r2SCAN+rVV10 run on RuAl(110) with 4.0 F per nm² on its terrace, etch step *RuF3 + *F → RuF4(g) (the Ru is an adatom, and takes F from the terrace), 1.00 nm² cell (remark: r2SCAN+rVV10's magnetism here may be an artefact) finished: ZPE correction to E_a = -0.03 eV
r2SCAN+rVV10 run on clean (001) surface of InAs in the β2(2×4) structure, reaction Si2H6(g) → SiH3* + SiH3* (dissociative adsorption; SiH3 goes to the In atom and SiH3 to the As atom) at a threefold atom at the trench's edge and the dimer atom that it bears (bare In and bare As), surface supercell of 2.96 nm² finished: zero-point vibrational contribution to the activation energy out of the adsorbed precursor state = -0.06 eV, ZPE correction to the transition state energy, referenced to the separated reactants = -0.04 eV, ΔE_ZPE of adsorption, prior to reaction = 0.02 eV
r2SCAN+rVV10 run on hydroxylated rutile SnO2(110) with 4.7 terminal OH and 4.7 bridging OH per nm², reaction OH* + N2H4 → NHNH2* + H2O (surface group's replacement), surface supercell of 1.29 nm² (remark: charge probably enters the slab's conduction band, so it's sensitive to the k-mesh and method; sensitive to the slab's thickness) finished: zero-point vibrational contribution to the activation energy out of the adsorbed precursor state = -0.10 eV, ZPE correction to the transition state energy, referenced to the separated reactants = -0.01 eV
r2SCAN+rVV10 run on AlN(10-10) with each surface Al terminated by one F and each surface N by one H, etch step *Al + *NH2 + HBr(g) → *Al-Br + NH3(g) (HBr turning NH2 into NH3; once the site has reacted with 1 HBr), in-plane cell area of 0.93 nm² (remark: the reference surface relaxed to a lower form; the saddle covers only a later part of the step) finished: barrier ZPE correction (referenced to the adsorbed initial state) = 0.05 eV, zero-point energy correction to the TS energy with respect to the isolated reactants = 0.08 eV
r2SCAN+rVV10 run on amorphous HfO2 with 6.7 × 10¹⁴ OH groups/cm², reaction O-H* + AlMe2Cl → O-AlMeCl* + CH4 (first ligand exchange), simulation cell of area 1.19 nm² (remark: one patch of a glass that a learned potential made; other bonds change too) finished: ZPVE correction to ΔE‡ referenced to the adsorbed reactants = -0.10 eV, ZPE correction to the TS energy (relative to separated reactants) = -0.02 eV, zero-point energy correction to the reaction energy (separated reactants to separated products) = 0.07 eV
r2SCAN+rVV10 run on Si(110) capped by a monolayer of F, one on each topmost Si, etch step (*Si)SiF3 + Br(g) → *Si• + SiBrF3(g) (Br• breaking the last Si-Si back bond; once the site has reacted with 2 F2), cell area 1.25 nm² finished: ZPE correction to E_a (from the adsorbed state) = -0.02 eV
r2SCAN+rVV10 run on amorphous SiO2 with a free OH density of 1.4 nm⁻², etch step (*O)SiF3 + HF(g) → *OH + SiF4(g) (HF breaking the last Si-O back bond, with a neighbouring group of the surface as the proton's relay; once the site has reacted with 2 HF), reaction site: Si, initial bonds to F: 1.56, 1.57 and 1.58 Å, to O: 1.59 Å, bond broken: 1.59 Å, cell area: 1.45 nm² (remark: one patch of a glass that a learned potential made; one site of one small amorphous model; the saddle covers only a later part of the step; the surface is metastable, as it has a lower form) finished: barrier ZPE correction (referenced to the adsorbed initial state) = -0.06 eV, zero-point energy correction to the TS energy with respect to the isolated reactants = 0.01 eV
r2SCAN+rVV10 run on hydrogen-covered InN(0001), reaction AlCH3(g) + H* → AlH(CH3)* (insertion in a surface bond) at a surface In atom, H on 3 of every 4 surface atoms, 1.30 nm² slab cell (remark: a carrier lies partly on the slab's underside) finished: zero-point vibrational contribution to the activation energy out of the adsorbed precursor state = -0.07 eV, ZPE correction to the transition state energy, referenced to the separated reactants = 0.08 eV, ΔE_ZPE of adsorption, prior to reaction = 0.14 eV, zero-point correction to ΔE_rxn, from the separated reactants to the product = 0.10 eV
r2SCAN+rVV10 run on β-Si3N4(0001) with 6.0 NH2 and 6.0 NH per nm², etch step (*N)2(*NH)SiF + HF(g) → (*N)2SiF2···*NH2 (HF adding across the Si-N back bond (to *NH); biaxially strained by -2%), 1.44 nm² cell finished: barrier ZPE correction (referenced to the adsorbed initial state) = 0.04 eV, ΔZPE_ads (before reaction) = 0.05 eV
r2SCAN+rVV10 run on hydroxylated α-Al2O3(0001) slab carrying 15.3 bridging OH groups per square nanometre, reaction O-H* + O-Al(OH)2* → (O)2Al(OH)* + H2O (condensation; following O-H* + AlMe3 → O-AlMe2* + CH4 and then O-AlMe2* + H2O → O-AlMe(OH)* + CH4 and then O-AlMe(OH)* + H2O → O-Al(OH)2* + CH4; the grafted Al is bonded to one O and one OH of the surface), simulation cell of area 1.37 nm² finished: ZPE correction to E_a = -0.08 eV, ΔZPE (reactants → separated products) = -0.11 eV
r2SCAN+rVV10 run on H-Ge(111) surface with each top Ge atom singly terminated, etch step (*Ge)SiCl3 + HF(g) → *GeH + SiCl3F(g) (HF breaking the last Si-Ge back bond), in-plane cell area of 1.25 nm² finished: barrier ZPE correction (referenced to the adsorbed initial state) = -0.12 eV, zero-point energy correction to the TS energy with respect to the isolated reactants = -0.08 eV, ΔZPE_ads (before reaction) = 0.04 eV, zero-point energy correction to the reaction energy from separated reactants to separated products = 0.01 eV
r2SCAN+rVV10 run on clean GaSb(110), reaction H2O(g) → OH* + H* (dissociative adsorption; OH goes to the Ga atom and H to the Sb atom) at two bonded surface atoms (bare Ga and bare Sb), 1.58 nm² cell finished: zero-point vibrational contribution to the activation energy out of the adsorbed precursor state = -0.19 eV, ZPE correction to the transition state energy, referenced to the separated reactants = -0.10 eV, ΔE_ZPE of adsorption, prior to reaction = 0.09 eV, zero-point correction to ΔE_rxn, from the separated reactants to the product = -0.05 eV
r2SCAN+rVV10 run on H-covered GaN(000-1), reaction AlCH3(g) + H* → AlH(CH3)* (insertion in a surface bond) at a surface N atom, H on three top atoms in four, 1.05 nm² cell finished: zero-point vibrational contribution to the activation energy out of the adsorbed precursor state = -0.18 eV, ZPE correction to the transition state energy, referenced to the separated reactants = -0.10 eV, ΔE_ZPE of adsorption, prior to reaction = 0.07 eV, zero-point correction to ΔE_rxn, from the separated reactants to the product = -0.01 eV
r2SCAN+rVV10 run on stepped 4H-SiC(000-1) surface with bilayer steps, H-terminated except at the reaction site, reaction H(g) + CH3* → CH4(g) (abstraction by a radical) at a surface Si atom at a step's edge, with an H-terminated Si neighbour, 2.62 nm² supercell finished: zero-point vibrational contribution to the activation energy out of the adsorbed precursor state = 0.05 eV, ZPE correction to the transition state energy, referenced to the separated reactants = 0.07 eV, ΔE_ZPE of adsorption, prior to reaction = 0.02 eV